{"compound": "Ag1 Cu4 Ni1 Sn2", "space_group": "Amm2", "system": "(100)-plane biaxial strain: +1%", "method": "PBEsol", "remark": "doubtful", "elastic strain energy [meV per atom]": 1.287}
{"compound": "As1 Nb1 P1 Ta1", "space_group": "Imm2", "system": "+3% [100] uniaxial strain, lateral dimensions fixed", "method": "PBEsol", "remark": "doubtful: the k-mesh, or the interpolation on it, may be too coarse", "average DOS within approximately ±0.2 eV of the Fermi level [states/eV per atom]": 0.166, "average electron speed at the Fermi level [10⁵ m/s]": 3.094}
{"compound": "Al2 In1 Sb3", "space_group": "P3m1", "system": "at 1.5 GPa", "method": "r²SCAN", "calculated Eg (direct) [eV]": 1.258}
{"compound": "Ni2In-type FeNiGe", "system": "(11-20)-plane biaxial strain: +2.4%", "method": "TPSS", "average DOS within approximately ±0.2 eV of the Fermi level [states/eV per atom]": 0.559, "spin polarization near the Fermi level [%]": -27.24, "largest local magnetic moment (spin contribution) [μB]": 2.413}
{"compound": "Ge1 Sb2 Te4", "space_group": "I-4m2", "method": "SevenNet-l3i5 (machine-learned potential)", "V/N [A^3/atom]": 32}
{"compound": "Co1 Cu1 Ti2", "space_group": "P4/mmm", "system": "+2% uniaxial strain parallel to [100]", "method": "r²SCAN", "V/N [A^3/atom]": 14}
{"compound": "Cd1 Mg1 O4 Zn2", "space_group": "Pm", "method": "PBE", "me* [m_e]": 0.17}
{"compound": "As1 Se2 Te2 V1", "space_group": "P2/m", "method": "LDA", "average DOS within approximately ±0.4 eV of the Fermi level [states/eV per atom]": 0.482, "largest local magnetic moment (spin contribution) [μB]": 0.882}